Computed values

crystal	symmetry	functional	result
elpasolite ScKRb₂F₆	-	r2SCAN	shear modulus 16 GPa; Young's modulus 43 GPa
Be₃ZnTe₄(331)	#215	r2SCAN+rVV10	surface energy 0.67 J/m²